r²SCAN gives BeZn3S4 (space group R3m) (+1.6% uniaxial strain along [1-100]) a unit cell dimension a of 3.762 Å, a c of 36.49 Å, a density ρ of 3.756 g/cc, an average nearest-neighbor distance of 2.247 Å, a shortest Zn–neighbor distance in the first coordination shell of 2.310 Å and a largest Zn–ligand distance in the first coordination shell of 2.330 Å.